Computed values

free-standing ZrO2 slab (parent phase: antipolar orthorhombic Pbca, orientation: (100), cation layers: 6), indexed on a 10.1 × 5.3 × 5.1 Å cell, with 1 × (O replaced by NH) on each face per 27 Å² cell
functional: r2SCAN on r2SCAN+rVV10 geometries
remark: not checked against measurements; the bare film is only metastable
energy change from the bare film (per O replaced by NH, taking up NH3 and giving off H2O, negative if favorable): 1.244 eV

a free-standing (010) film of 6 cation layers cut from polar orthorhombic (Pca21) HfO2, polar axis c, with 3 H2O taken up on each face per 26 Å² cell
functional: LDA on r2SCAN+rVV10 geometries
remark: the same calculation in r2SCAN+rVV10 missed its lab check; the bare film is only metastable
energy change from the bare film (per H2O taken up, negative if favorable): -1.753 eV

a free-standing (101) film of 8 cation layers cut from polar orthorhombic (Pca21) Hf0.5Zr0.5O2, polar axis c, Hf and Zr in alternate planes, with 2 H2O taken up on each face and 1 × (H⁺ taken off on the positive face and H⁺ added on the negative face) per 37 Å² cell
functional: one-shot HSE06 on r2SCAN+rVV10 orbitals and geometries
remark: not checked against measurements; the bare film is only metastable
energy change from the bare film (per cell, taking up H2O, negative if favorable): -7.217 eV

free-standing (10-10) film of hexagonal La2O3, space group P-3m1, 4 cation layers thick, indexed on a 3.9 × 3.9 × 6.1 Å cell, 2×1 cell, with 2 H2O taken up on each face per 48 Å² cell
functional: r2SCAN on r2SCAN+rVV10 geometries
remark: the same calculation in r2SCAN+rVV10 missed its lab check; the bare film is only metastable
energy change from the bare film (per H2O taken up, negative if favorable): -2.179 eV

(001)-cut slab of θ-Al2O3 (C2/m) with 6 cationic layers and vacuum on both sides, indexed on a 11.8 × 2.9 × 5.6 Å cell, 2×1 cell, with 2 × (O replaced by NH) on each face per 34 Å² cell
functional: PBEsol on r2SCAN+rVV10 geometries
remark: not checked against measurements
energy change from the bare film (per O replaced by NH, taking up NH3 and giving off H2O, negative if favorable): 0.554 eV